Simulation summary

| Formula | Symmetry | Case | Theory | Remark | Result |
|---|---|---|---|---|---|
| C₄H₃As₃ | Pc | - | r2SCAN+D4 | - | mean electron mass 2.04 electron masses |
| CaMgV₂O₇ | C2 | - | HSE06 | - | computed smallest direct gap 4.888 eV; shear modulus (Hill average) 26.04 GPa; Young's modulus (Hill average) 71.03 GPa; Poisson's ratio (Hill average) 0.364; longitudinal speed of sound in a polycrystal 6.194 km/s; transverse speed of sound in a polycrystal 2.867 km/s |
| AgMnS2 | P63/mmc | - | PBEsol | - | density of states within about 0.2 eV of the Fermi level 0.404 states/eV per atom; spin polarisation near the Fermi level -50.31 %; largest spin moment on one atom 2.048 μB |
| Ni7Ge | P-6m2 | +1.2% biaxial strain in the (0001) plane | PBEsol+DMFT | - | largest lasting moment of a d shell in the paramagnet 0.315 μB; largest instantaneous moment of a d shell 1.039 μB; mass enhancement of the quasiparticles 1.991 |
| Mo₂Al₃ | I4/mmm | - | PBEsol | - | reflectance at 589 nm 55.94 %; refractive index at 589 nm 2.965; extinction coefficient at 589 nm 3.346; refractive index at 193 nm 1.694; extinction coefficient at 193 nm 3.051 |
| C₄H₁₀S | P1 | - | rVV10 | - | computed smallest direct gap 3.766 eV |
| WCr₁₀ | C2/m | +1% (010) biaxial strain | r2SCAN | - | volume 12 Å³ per atom |
| Ta₆CoC₃S₆ | C2/m | - | PBEsol | - | density of states within about 0.4 eV of the Fermi level 0.341 states/eV per atom; spin polarisation near the Fermi level 2.69 %; largest spin moment on one atom 0.971 μB |
| CsTaSb₂O₈ | C2/m | - | LDA | - | energy of formation -2.0 eV per atom |
| Mn₃NbZn₈ | P3m1 | using the Ti₃NbZn₈ cell parameters | r2SCAN | - | net moment 0.8 μB per atom |
| Fe5Ir4 | I4/mmm | - | LDA | not the ground state | net moment 0.6 μB per atom |
| FePt₂Ga | P4/mmm | - | PET-OMat-S (machine-learned potential) | - | shear modulus (Hill average) 57.46 GPa; Young's modulus (Hill average) 151.2 GPa; elastic constant C11 178.5 GPa; elastic constant C12 101.3 GPa; elastic constant C13 117.3 GPa; elastic constant C33 210.6 GPa |
| SrPd2Sn2 | P4/nmm | - | PET-MAD-S 1.6 (machine-learned potential) | - | elastic constant C11 109.1 GPa; elastic constant C12 40.52 GPa; elastic constant C13 67.31 GPa; elastic constant C33 101.4 GPa; elastic constant C44 -58.24 GPa |
| chalcopyrite AgAlSe2 | I-42d | - | PBEsol | doubtful | static permittivity 10 |
| Ba₂La₂O₅ | P2₁/c | - | SCAN | doubtful | mean electron mass 1.86 electron masses |
| Mg6RuS6O2 | I4/mmm | - | PBEsol+SOC | - | largest spin moment on one atom 1.396 μB; largest orbital moment on one atom, in size 0.016 μB |
| PtHgF₆ | R3̄ | - | AM05 | doubtful: it includes the strain energy of another functional's geometry | energy of formation -1.3 eV per atom |
| Ti₃Ru₂Al | P4/mmm | - | HSE06 | - | density of states within about 0.2 eV of the Fermi level 0.417 states/eV per atom; shear modulus (Hill average) 98.04 GPa; Young's modulus (Hill average) 251.8 GPa; elastic constant C11 349.3 GPa; elastic constant C12 98.93 GPa; elastic constant C13 153.5 GPa |
| Cs₄BiSbO₅ | Cm | - | v2-sregTM | - | computed smallest direct gap 2.851 eV |
| Ga₄NP₂Sb | P3m1 | - | PET-OMat-S (machine-learned potential) | without LO-TO splitting | top optical phonon 546 cm⁻¹ |
| Sr₂CoGe | R3m | - | PBEsol | - | density of states within about 0.2 eV of the Fermi level 0.997 states/eV per atom; mean Fermi velocity 2.553 10⁵ m/s; Poisson's ratio (Hill average) 0.344 |
| InGeBi | Pnma | using the InSnBi cell parameters | r2SCAN | - | mean distance to the nearest neighbour 2.941 Å; mean distance from the Ge site to its 10 nearest neighbours 3.370 Å |
| Tl5Br4I | C2/m | +3% biaxial strain in the (001) plane | GW (G0W0 from PBEsol) | - | computed band gap 2.9 eV |
| LaSc₂Si₄ | Immm | - | HSE06 | - | computed band gap 0.0 eV |